Simulation summary

TlIn(BO3)2 (R-3) by G₀W₀@r²SCAN => calculated electronic energy gap Eg in the G0W0 approximation 3.87 eV
AlGe2AsO8 (C2/c) by G₀W₀@r²SCAN => calculated electronic energy gap Eg in the G0W0 approximation 4.91 eV
gallium monoxide (Pbca, No. 61) by G₀W₀@r²SCAN => calculated electronic energy gap Eg in the G0W0 approximation 3.61 eV
Ba2BiScO6 (Fm-3m), against: water by G₀W₀@r²SCAN => calculated electronic energy gap Eg in the G0W0 approximation 3.90 eV